Computed values

Task: estimate the binary-encounter-Bethe (BEB) theory on G0W0 levels//ωB97X-D3(BJ) result for gaseous Co(CO)2(NO)(thf) (name: dicarbonyl(nitrosyl)(tetrahydrofuran)cobalt) (remark: not checked against measurements; spin-contaminated).
Answer: maximum of the total ionization cross section σ_ion(E) for electron collisions 25.9 Å² and position of the maximum in the electron ionisation cross-section 90 eV

Task: estimate the transition-state theory on RPBE with PBEsol's prefactor result for a single Al adatom at a B step (with a triangular microfacet), with Mn in every second site of its edge, of Al(111) (remark: the same calculation in r2SCAN+rVV10 missed its lab check on barriers; the added element's arrangement is assumed).
Answer: per-path rate constant for hopping along the foot of the step at 25 °C 6300 s⁻¹, per-path rate constant for hopping along the foot of the step at 100 °C 370000 s⁻¹, per-path rate constant for hopping along the foot of the step at 250 °C 3.8e+07 s⁻¹ and per-path rate constant for hopping along the foot of the step at 400 °C 5e+08 s⁻¹

Q: What does r2SCAN+rVV10//rev-vdW-DF2 give for the reaction Rh(CH2CHCHCH2)(Cp)* → Rh(cyclo[CCHCHCHCH])(CH2CHCHCH2)* + H* on Rh(111) precovered with 10.2 O per nm² (in-plane cell area 1.57 nm²) (remark: the same calculation in rev-vdW-DF2 missed its lab check on clean surfaces' barriers; only an estimate, as no saddle converged; the slab's lower magnetic state isn't used)?
A: The transition-state energy referenced to the vapour-phase reactant is -1.62 eV and the transition-state destabilisation relative to the clean surface, both energies referenced to the gas (positive = less stable) is 1.13 eV.

Q: What does transition-state theory with Eckart tunneling on ωB97M-V//ωB97X-D3(BJ) give for the gas-phase reaction Hf(MeCp)2(CH3)2 + Si(OH)(NH2)3 → Hf(OSi(NH2)3)(MeCp)2(CH3) + CH4 (second reactant: a molecular model of a silanol on nitride; surface modeled: silicon nitride) (remark: not checked against measurements)?
A: The log10 rate constant (cm3 molecule-1 s-1, 100 °C, high-P limit) is -19.1, the log10 rate constant (cm3 molecule-1 s-1, 200 °C, high-P limit) is -18.9, the log10 rate constant (cm3 molecule-1 s-1, 300 °C, high-P limit) is -18.7 and the log10 rate constant (cm3 molecule-1 s-1, 400 °C, high-P limit) is -18.6.

Q: What does PBEsol ΔSCF on HSE06 geometries give for an Al atom (bonded to 1 H at 1.52 Å and 3 O at 1.74 to 1.80 Å; bonded to the added H; 2.4 Å into the amorphous Al2O3 from the interface at the Si face (0001) of 4H-SiC) at interstitial H (charge -1; 2.9 Å into the amorphous Al2O3 from the interface at the Si face (0001) of 4H-SiC) in a stack of Al₂O₃/4H-SiC(0001) interface (remark: atoms' shifts narrowly missed their lab check; one small model of the interface; includes a wider rearrangement of the stack; the frozen core made Al's shifts 12% off in test molecules)?
A: The EB − ⟨EB⟩ for Al 2p (average taken inside the amorphous Al₂O₃ without the defect) is -1.08 eV, the Al 2p core-level shift in the initial-state approximation, relative to the average for atoms inside the amorphous Al₂O₃ in the absence of the defect is -0.87 eV and the final-state shift ΔEFS(Al 2p) vs. the mean line inside a-Al₂O₃ without the defect is -0.21 eV.

Task: estimate the HSE06 on r2SCAN+rVV10 geometries result for wurtzite GaN with Li on 12.5% of the cation sites and Si on 25% of the cation sites (stress-free, one quasi-random Ga30Si12Li6N48 cell, uniform polarization reversal through the layered hexagonal structure).
Answer: theoretical band gap (at the transition state) 2.84 eV

Q: What does transition-state theory with Eckart tunneling on PW6B95-D3(BJ)//ωB97X-D3(BJ) give for the gas-phase oxidative addition Ir(acac)(cod) + CH3CH2I → Ir(C2H5)(acac)(cod)I (acac: acetylacetonate, cod: 1,5-cyclooctadiene) (remark: the same calculation in ωB97M-V missed its lab check on rates; may be far slower at low pressure; backside and radical paths weren't searched)?
A: The log10 rate constant (cm3 molecule-1 s-1, 100 °C, high-P limit) is -32.8, the log10 rate constant (cm3 molecule-1 s-1, 200 °C, high-P limit) is -29.1, the log10 rate constant (cm3 molecule-1 s-1, 300 °C, high-P limit) is -26.8 and the log10 rate constant (cm3 molecule-1 s-1, 400 °C, high-P limit) is -25.1.

Task: estimate the r²SCAN result for W replacing Ga (W(Ga)) in GaAs (net magnetization 2 μB (q = +1), 1 μB (q = 0)) (remark: the spin is unsure; such values missed their lab check).
Answer: relaxation energy in charge state +1, from the equilibrium geometry of charge state 0 0.06 eV, electron–phonon coupling strength (Huang–Rhys factor) in charge state +1, from the geometry of charge state 0 3.0, 1D effective phonon energy ħΩ, charge +1, +1/0 CCD 19 meV, relaxation energy in charge state 0, from the equilibrium geometry of charge state +1 0.07 eV, electron–phonon coupling strength (Huang–Rhys factor) in charge state 0, from the geometry of charge state +1 3.0 and 1D effective phonon energy ħΩ, charge 0, +1/0 CCD 20 meV

Q: What does HSE06 on r2SCAN geometries give for an O atom (bonded to 2 In and 1 Ga; 2.88 Å from the defect) at an O vacancy (charge 0; the missing O was bonded to 2 In and 1 Ga; nearest metals In at 1.6 Å, Ga at 1.8 Å, In at 2.7 Å, Ga at 3.0 Å and Ga at 3.3 Å) in amorphous In-Ga oxide (In:Ga = 1:2) (remark: such values missed their lab check; a learned potential made the glass)?
A: The C_Q (e²qQ/h) of ¹⁷O is 6.08 MHz.

Q: What does harmonic transition-state theory on rev-vdW-DF2 give for the reaction HCl* → Cl* + H* on Ni-terminated δ-Ni2Si(100) (axes b < a < c) precovered with 2.9 PF3 per nm² (in-plane cell area 1.05 nm²) (remark: this method missed its lab check on clean surfaces' barriers; any barrier to entering the layer is left out)?
A: The log10 γ (reaction probability per gas-phase collision with the surface, no blocking by the layer, 300 °C) is 0.0.

Q: What does PBE0-D3(BJ)//ωB97X-D3(BJ) give for the gas-phase dissociative electron attachment e⁻ + Mg(OH)(acac) → Mg(OH) + acac⁻ (acac: acetylacetonato) (remark: not checked against measurements)?
A: The thermochemical threshold Eth(0 K) is 2.32 eV.

Task: estimate the r2SCAN with half a core hole result for an O atom (neighbours In at 2.17 Å (which has 5 O), In at 2.18 Å (4 O), In at 2.26 Å (6 O), In at 2.30 Å (6 O); 3.77 Å from the defect) at an O vacancy (charge 0; the missing O was bonded to 2 In and 1 Zn; nearest metals In at 1.5 Å, In at 1.9 Å, Zn at 2.1 Å, Zn at 3.6 Å and In at 3.6 Å) in amorphous oxide of In and Zn in the atomic ratio 2:1 (remark: such values missed their lab check; a learned potential made the glass; includes a lasting rearrangement of the glass).
Answer: O K-edge onset energy relative to that of the same atom in the defect-free cell -0.08 eV and O K-edge XAS spectral centroid relative to that of the same atom in the absence of the defect -0.09 eV

Q: What does PBEsol on r2SCAN geometries give for Co solute in RhSi [Pnma] (element-rich limits at μi = μi(pure element) or where a vacancy formation energy reaches zero, other compounds neglected) (remark: the same calculation in r2SCAN missed its lab check; this route is in doubt)?
A: The equilibrium activation energy for diffusion by the Rh vacancy mechanism, relative to its most stable site (Rh-rich limit) is 5.81 eV and the Q (V_Rh mechanism, equilibrium, Si-rich, from the most stable site) is 4.04 eV.

Task: estimate the B3LYP-D4/C-PCM result for the second transition state in the aqueous cleavage of the Si-O bond of Si(OH)2-O in the ring Si(OH)2O(SiH2O) (a cluster model of strained SiO2) by H2PO4⁻ (3 further explicit waters, etchant at 1 mol/L, associative path; at this point: Si-O breaks).
Answer: d(Si–O) for the bond to the leaving group 2.111 Å and imaginary-mode frequency νi (magnitude) 143 1/cm

Q: What does optB88-vdW//rev-vdW-DF2 give for the decomposition of SiH₄* into SiH₃* and H* over Si-terminated C54 TiSi₂(111) with N(CH₃)₂ preadsorbed at 3.7 × 10¹⁴ cm⁻² (in-plane cell area 1.36 nm²) (remark: the same calculation in rev-vdW-DF2 missed its lab check on clean surfaces' barriers; the barrier may be far too high, as the top wasn't joined to the reactant; any barrier to entering the layer is left out; no saddle, as the path falls straight to the products)?
A: The apparent barrier along the proposed path, referenced to the gas-phase reactant is 0.31 eV.

Task: estimate the binary-encounter-Bethe (BEB) theory on G0W0 levels//ωB97X-D3(BJ) result for gaseous MoCp2(OH) (name: bis(cyclopentadienyl)(hydroxo)molybdenum) (remark: not checked against measurements).
Answer: electron collisional ionisation rate coefficient in a Maxwellian plasma with kT_e = 2 eV 3.1e-15 m³/s, electron collisional ionisation rate coefficient in a Maxwellian plasma with kT_e = 3 eV 1.5e-14 m³/s, electron collisional ionisation rate coefficient in a Maxwellian plasma with kT_e = 5 eV 6.6e-14 m³/s and electron collisional ionisation rate coefficient in a Maxwellian plasma with kT_e = 10 eV 2.7e-13 m³/s

Task: estimate the HSE06 result for a Bi substitutional paired with a C substitutional (Bi(Ge)–C(Ge)) in Ge (at the measured lattice, charge 0, spin 1/2, about C3v symmetry, nucleus: C with 3 Ge at 2.03 to 2.04 Å and 1 Bi at 2.56 Å, part of the defect and with the most spin).
Answer: ¹³C isotropic hyperfine parameter a_iso 183 MHz, axial component b of the carbon-13 hyperfine tensor (A∥ = a + 2b) 31.7 MHz, spin-up minus spin-down electron count in the atom's Voronoi cell 0.366 electrons, spin-up minus spin-down s occupation in the atom's PAW sphere 0.030 electrons and l = 1 component of the spin population in the atom's PAW sphere 0.189 electrons

Task: estimate the optB88-vdW//rev-vdW-DF2 result for the reaction CH2C* → CH2* + C* on Al-terminated Ni2Al3(10-11) (remark: not checked against measurements).
Answer: reaction energy with each species adsorbed separately -0.44 eV

Q: What does PBEsol on r2SCAN geometries give for Co replacing Si (Co(Si)) in NiSi₂ [Fm3̄m] (remark: not checked against measurements)?
A: The heat of solution of cobalt (references: bulk Co and bulk Si) is -0.22 eV.

Q: What does HSE06 give for N on C's site with added H near the interface of nitrided SiO2 on the polar faces of 4H-SiC (interface 1 of nitrided SiO₂ on Si-face 4H-SiC (0001), 3.8 Å into the 4H-SiC) (remark: one site in one model; shallow levels aren't counted; its depth differs with its charge)?
A: The equilibrium charge state for EF = E_VBM of 4H-SiC is 2 e and the stable defect charge in the n-type limit (EF = E_CBM) of 4H-SiC is 0.00 e.

Q: What does harmonic transition-state theory on rev-vdW-DF2 give for the reaction Cu(hfac)(cod)* → Cu(hfac)* + cod* on Al-terminated θ-CuAl2(001) precovered with 13.7 H per nm² (1.83 nm² cell, cod: 1,5-cyclooctadiene, hfac: hexafluoroacetylacetonate) (remark: this method missed its lab check on clean surfaces' barriers; the barrier may be too high, as the path starts above the reactants' lowest state; the surface itself rearranges; the layer rearranges into a higher form than its reference, and a lower one may exist; may include a further rebuilding of the surface; the path may rise further; any barrier to entering the layer is left out; only an estimate, as no saddle converged; may be too fast, as any rise to the separated fragments isn't counted; further bonds break past the saddle)?
A: The log10 γ (reaction probability per gas-phase collision with the surface, no blocking by the layer, 300 °C) is 0.0.

Q: What does HSE06 give for interstitial H near the interface of amorphous HfO2 on amorphous SiO2 (4.0 Å into the amorphous HfO2 from interface 1, bonded to 1 O at charge +2, bonded to 3 Hf at charge -1) (remark: one site in one model; this method missed its lab check)?
A: The a_iso (17O, atom with the most spin, q = +2) is -49.2 MHz.

Task: estimate the r2SCAN on r2SCAN+rVV10 geometries result for a free-standing (101) film of 6 cation layers cut from tetragonal (P42/nmc) Hf0.5Zr0.5O2 (indexed on a 3.6 × 3.6 × 5.2 Å cell, Hf and Zr in alternate planes, bare, doped with 2 Lu for Hf and 1 O vacancy per 45 Å² cell, dopants in the second cation layer) (remark: not checked against measurements).
Answer: solution energy of Lu taking up bixbyite Lu₂O₃ and giving off monoclinic HfO₂ -0.607 eV per Lu and E_vac offset change vs. undoped film (dopant-side face − far face) -1.02 eV

Q: What does r2SCAN ΔSCF on r2SCAN+rVV10 geometries give for a Ru atom (bonded to 7 C, and to N and Si of the surface) of intact adsorbed RuCp2 on bare β-Si₃N₄ (0001) surface (surface coverage 0.67 nm⁻²) (remark: not checked against measurements; the surface is metastable, as it has a lower form; partly dissociated, with a bond stretched by over 18%; less sure for a transition metal in a compound)?
A: The initial-state part of the Ru 3d5/2 shift (relative to Ru bonded to 10 C in gaseous RuCp2) is 2.45 eV.